Computed values

ωB97M-V/SMD//B3LYP-D4 gives Y–O bond cleavage in Y(OH)F(H$_2$O)-OY(OH)$_2$(H$_2$O) (a cluster model of Y$_2$O$_3$) by HF$_2$⁻ in aqueous solution (3 further explicit waters, etchant at 1 mol/L, a path on which the metal first binds the new group) (remark: this method missed its lab check; rough, as its top isn't a saddle; the metal has fewer neighbors than in many solids, so may react far more easily than its film; the metal may hold too few waters; ωB97M-V's barriers on metals are below measured ones; forms with a further bridge, which can be much lower, were left out) a gas-phase electronic contribution to the activation free energy at 25 °C of 32.2 kJ mol⁻¹, an implicit solvation contribution to the free energy barrier at 25 °C of 18.8 kJ mol⁻¹, a contribution of the zero-point energy change to the free energy of activation at 25 °C of -6.0 kJ mol⁻¹, a thermal enthalpy contribution to the Gibbs free energy of activation at 25 °C of -2.0 kJ mol⁻¹ and an entropic contribution (−TΔS‡) to the Gibbs free energy of activation at 25 °C of 3.0 kJ mol⁻¹.
ωB97M-V/SMD//B3LYP-D4 gives the aqueous cleavage of the Si-H bond of Si(OSiH3)3-H (a cluster model of silicon's native oxide) by water (helped by F⁻) (3 further explicit waters, etchant at 1 mol/L, associative path) (remark: this method missed its lab check) a gas-phase electronic contribution to the activation free energy at 25 °C of -52.1 kJ mol⁻¹, an implicit solvation contribution to the free energy barrier at 25 °C of 75.2 kJ mol⁻¹, a contribution of the zero-point energy change to the free energy of activation at 25 °C of 3.0 kJ mol⁻¹, a thermal enthalpy contribution to the Gibbs free energy of activation at 25 °C of -6.2 kJ mol⁻¹ and an entropic contribution (−TΔS‡) to the Gibbs free energy of activation at 25 °C of 72.3 kJ mol⁻¹.
ωB97M-V/SMD//B3LYP-D4 predicts that Ga–O hydrolysis (cluster: Ga(OH)F(H$_2$O)-OGa(OH)$_2$(H$_2$O), model for: Ga$_2$O$_3$, reagent and solvent: water) (3 further explicit waters, in pure water, hydrolysis) (remark: this method missed its lab check; the metal has fewer neighbors than in many solids, so may react far more easily than its film; the metal may hold too few waters; ωB97M-V's barriers on metals are below measured ones; forms with a further bridge, which can be much lower, were left out) has a gas-phase electronic contribution to the activation free energy at 25 °C of 39.6 kJ mol⁻¹, an implicit solvation contribution to the free energy barrier at 25 °C of -16.5 kJ mol⁻¹, a contribution of the zero-point energy change to the free energy of activation at 25 °C of 0.4 kJ mol⁻¹, a thermal enthalpy contribution to the Gibbs free energy of activation at 25 °C of -2.6 kJ mol⁻¹ and an entropic contribution (−TΔS‡) to the Gibbs free energy of activation at 25 °C of 5.9 kJ mol⁻¹.
ωB97M-V/SMD//B3LYP-D4 predicts that H$_3$PO$_4$ attack on a Si(OH)$_3$-N(CH$_3$)$_2$ cluster representing SiCN with Si–N bond rupture in aqueous medium (3 further explicit waters, etchant at 1 mol/L, associative path) (remark: this method missed its lab check; ωB97M-V's Si-N barriers are far below those from measured etch rates) has a gas-phase electronic contribution to the activation free energy at 25 °C of 22.0 kJ mol⁻¹, an implicit solvation contribution to the free energy barrier at 25 °C of 16.8 kJ mol⁻¹, a contribution of the zero-point energy change to the free energy of activation at 25 °C of -8.4 kJ mol⁻¹, a thermal enthalpy contribution to the Gibbs free energy of activation at 25 °C of 0.4 kJ mol⁻¹ and an entropic contribution (−TΔS‡) to the Gibbs free energy of activation at 25 °C of -1.3 kJ mol⁻¹.
ωB97M-V/SMD//B3LYP-D4 gives the H$_3$PO$_4$-aided aqueous reaction of water with the SiCN model cluster Si(CH$_3$)(NH$_2$)$_2$-NHSiH$_3$ that breaks the Si–N bond (3 further explicit waters, etchant at 1 mol/L, associative path) (remark: this method missed its lab check; probably overstates the barrier, as another protonated group would leave first; ωB97M-V's Si-N barriers are far below those from measured etch rates) a gas-phase electronic contribution to the activation free energy at 25 °C of 86.3 kJ mol⁻¹, an implicit solvation contribution to the free energy barrier at 25 °C of -37.5 kJ mol⁻¹, a contribution of the zero-point energy change to the free energy of activation at 25 °C of -7.9 kJ mol⁻¹, a thermal enthalpy contribution to the Gibbs free energy of activation at 25 °C of -3.4 kJ mol⁻¹ and an entropic contribution (−TΔS‡) to the Gibbs free energy of activation at 25 °C of 7.4 kJ mol⁻¹.
ωB97M-V/SMD//B3LYP-D4 predicts that the aqueous cleavage of the Si-O bond of Si(OH)2-O in the ring Si(OH)2O(SiH2O)4 (a cluster model of SiO2) by HF (3 further explicit waters, etchant at 1 mol/L, associative path) (remark: this method missed its lab check) has a gas-phase electronic contribution to the activation free energy at 25 °C of 12.5 kJ mol⁻¹, an implicit solvation contribution to the free energy barrier at 25 °C of -30.3 kJ mol⁻¹, a contribution of the zero-point energy change to the free energy of activation at 25 °C of 8.1 kJ mol⁻¹, a thermal enthalpy contribution to the Gibbs free energy of activation at 25 °C of -0.8 kJ mol⁻¹ and an entropic contribution (−TΔS‡) to the Gibbs free energy of activation at 25 °C of 56.4 kJ mol⁻¹.
ωB97M-V/SMD//B3LYP-D4 predicts that the aqueous cleavage of the Si-Si bond of SiH2(OH)-SiH2CH3 (a cluster model of carbon-doped silicon) by OH⁻ (3 further explicit waters, etchant at 1 mol/L, associative path) (remark: this method missed its lab check) has a gas-phase electronic contribution to the activation free energy at 25 °C of 16.0 kJ mol⁻¹, an implicit solvation contribution to the free energy barrier at 25 °C of 29.7 kJ mol⁻¹, a contribution of the zero-point energy change to the free energy of activation at 25 °C of 3.2 kJ mol⁻¹, a thermal enthalpy contribution to the Gibbs free energy of activation at 25 °C of -3.8 kJ mol⁻¹ and an entropic contribution (−TΔS‡) to the Gibbs free energy of activation at 25 °C of 9.8 kJ mol⁻¹.
ωB97M-V/SMD//B3LYP-D4 predicts that the aqueous cleavage of the Ge-O bond of Ge(GeH3)3-OGeH3 (a cluster model of germanium's native oxide) by water (3 further explicit waters, in pure water, direct path with no adduct) (remark: this method missed its lab check) has a gas-phase electronic contribution to the activation free energy at 25 °C of 71.8 kJ mol⁻¹, an implicit solvation contribution to the free energy barrier at 25 °C of -12.0 kJ mol⁻¹, a contribution of the zero-point energy change to the free energy of activation at 25 °C of -9.1 kJ mol⁻¹, a thermal enthalpy contribution to the Gibbs free energy of activation at 25 °C of -1.6 kJ mol⁻¹ and an entropic contribution (−TΔS‡) to the Gibbs free energy of activation at 25 °C of 51.2 kJ mol⁻¹.
ωB97M-V/SMD//B3LYP-D4 gives Ge–H bond oxidation in GeH(GeH$_3$)$_2$-H (germanium cluster model) by aqueous H$_2$SO$_5$ (3 further explicit waters, etchant at 1 mol/L, its parts already together, one-step oxidation) (remark: this method missed its lab check; B3LYP-D4 and ωB97M-V disagree, so the saddle may be misplaced; probably too high, as this functional overestimates saddles with a long O-O bond; ωB97M-V's barriers for Ge and SiGe are far above those from measured etch rates) a gas-phase electronic contribution to the activation free energy at 25 °C of 88.6 kJ mol⁻¹, an implicit solvation contribution to the free energy barrier at 25 °C of -10.5 kJ mol⁻¹, a contribution of the zero-point energy change to the free energy of activation at 25 °C of -6.5 kJ mol⁻¹, a thermal enthalpy contribution to the Gibbs free energy of activation at 25 °C of 2.5 kJ mol⁻¹ and an entropic contribution (−TΔS‡) to the Gibbs free energy of activation at 25 °C of 48.9 kJ mol⁻¹.
ωB97M-V/SMD//B3LYP-D4 predicts that the aqueous cleavage of the Si-N bond of Si(OH)3-NHSiH3 (a cluster model of silicon nitride) by water (helped by NH3) (3 further explicit waters, etchant at 1 mol/L, associative path) (remark: this method missed its lab check; ωB97M-V's Si-N barriers are far below those from measured etch rates) has a gas-phase electronic contribution to the activation free energy at 25 °C of -11.1 kJ mol⁻¹, an implicit solvation contribution to the free energy barrier at 25 °C of 0.1 kJ mol⁻¹, a contribution of the zero-point energy change to the free energy of activation at 25 °C of 10.4 kJ mol⁻¹, a thermal enthalpy contribution to the Gibbs free energy of activation at 25 °C of -4.9 kJ mol⁻¹ and an entropic contribution (−TΔS‡) to the Gibbs free energy of activation at 25 °C of 64.6 kJ mol⁻¹.
ωB97M-V/SMD//B3LYP-D4 predicts that the aqueous oxidation of the Si-Si bond of SiH2-Si on an edge of a ten-atom cage cut from silicon and capped with H, as on a (100) face (a cluster model of silicon) by peracetic acid (3 further explicit waters, etchant at 1 mol/L, one-step oxidation) (remark: this method missed its lab check) has a gas-phase electronic contribution to the activation free energy at 25 °C of 131.1 kJ mol⁻¹, an implicit solvation contribution to the free energy barrier at 25 °C of -60.6 kJ mol⁻¹, a contribution of the zero-point energy change to the free energy of activation at 25 °C of -1.4 kJ mol⁻¹, a thermal enthalpy contribution to the Gibbs free energy of activation at 25 °C of 3.1 kJ mol⁻¹ and an entropic contribution (−TΔS‡) to the Gibbs free energy of activation at 25 °C of 48.4 kJ mol⁻¹.
ωB97M-V/SMD//B3LYP-D4 gives In–N oxidation by H$_2$O$_2$(aq) in InN modeled as the InCl$_2$(H$_2$O)-NH$_2$ cluster (3 further explicit waters, etchant at 1 mol/L, multistep oxidation) (remark: this method missed its lab check; probably too high, as this functional overestimates saddles with a long O-O bond; the metal has fewer neighbors than in many solids, so may react far more easily than its film; the metal may hold too few waters; ωB97M-V's barriers on metals are below measured ones) a gas-phase electronic contribution to the activation free energy at 25 °C of 131.1 kJ mol⁻¹, an implicit solvation contribution to the free energy barrier at 25 °C of 15.0 kJ mol⁻¹, a contribution of the zero-point energy change to the free energy of activation at 25 °C of -6.3 kJ mol⁻¹, a thermal enthalpy contribution to the Gibbs free energy of activation at 25 °C of -0.6 kJ mol⁻¹ and an entropic contribution (−TΔS‡) to the Gibbs free energy of activation at 25 °C of 2.0 kJ mol⁻¹.
ωB97M-V/SMD//B3LYP-D4 gives the aqueous cleavage of the Al-O bond of Al(OH)2(H2O)-OAl(OH)2(H2O) (a cluster model of Al2O3) by acid hydrolysis with H3O⁺ (3 further explicit waters, etchant at 1 mol/L, hydrolysis) (remark: this method missed its lab check; the metal has fewer neighbors than in many solids, so may react far more easily than its film; the metal may hold too few waters; ωB97M-V's barriers on metals are below measured ones; forms with a further bridge, which can be much lower, were left out) a gas-phase electronic contribution to the activation free energy at 25 °C of 109.8 kJ mol⁻¹, an implicit solvation contribution to the free energy barrier at 25 °C of -65.9 kJ mol⁻¹, a contribution of the zero-point energy change to the free energy of activation at 25 °C of 2.8 kJ mol⁻¹, a thermal enthalpy contribution to the Gibbs free energy of activation at 25 °C of -6.4 kJ mol⁻¹ and an entropic contribution (−TΔS‡) to the Gibbs free energy of activation at 25 °C of 14.7 kJ mol⁻¹.
ωB97M-V/SMD//B3LYP-D4 predicts that the aqueous cleavage of the Si-O bond of SiF3-OSi(OH)F2 (a cluster model of SiO2) by OH⁻ (3 further explicit waters, etchant at 1 mol/L, associative path) (remark: this method missed its lab check) has a gas-phase electronic contribution to the activation free energy at 25 °C of 113.8 kJ mol⁻¹, an implicit solvation contribution to the free energy barrier at 25 °C of -49.6 kJ mol⁻¹, a contribution of the zero-point energy change to the free energy of activation at 25 °C of -9.7 kJ mol⁻¹, a thermal enthalpy contribution to the Gibbs free energy of activation at 25 °C of -5.4 kJ mol⁻¹ and an entropic contribution (−TΔS‡) to the Gibbs free energy of activation at 25 °C of 12.5 kJ mol⁻¹.
ωB97M-V/SMD//B3LYP-D4 predicts that the Si–Si bond-breaking reaction of NH$_4$⁺/F⁻ with SiH$_2$(SiH$_3$)-SiH$_3$, a cluster model for silicon, in water (3 further explicit waters, etchant at 1 mol/L, its parts already together, associative path) (remark: this method missed its lab check) has a gas-phase electronic contribution to the activation free energy at 25 °C of 58.7 kJ mol⁻¹, an implicit solvation contribution to the free energy barrier at 25 °C of 3.9 kJ mol⁻¹, a contribution of the zero-point energy change to the free energy of activation at 25 °C of -7.3 kJ mol⁻¹, a thermal enthalpy contribution to the Gibbs free energy of activation at 25 °C of -0.6 kJ mol⁻¹ and an entropic contribution (−TΔS‡) to the Gibbs free energy of activation at 25 °C of 53.4 kJ mol⁻¹.
ωB97M-V/SMD//B3LYP-D4 predicts that wet-chemical Si-H bond oxidation by aqueous H$_2$O$_2$ in a Si(SiH$_3$)(OH)$_2$-H cluster representing silicon (3 further explicit waters, etchant at 1 mol/L, multistep oxidation) (remark: this method missed its lab check) has a gas-phase electronic contribution to the activation free energy at 25 °C of 3.8 kJ mol⁻¹, an implicit solvation contribution to the free energy barrier at 25 °C of 58.2 kJ mol⁻¹, a contribution of the zero-point energy change to the free energy of activation at 25 °C of 3.7 kJ mol⁻¹, a thermal enthalpy contribution to the Gibbs free energy of activation at 25 °C of -5.4 kJ mol⁻¹ and an entropic contribution (−TΔS‡) to the Gibbs free energy of activation at 25 °C of 62.5 kJ mol⁻¹.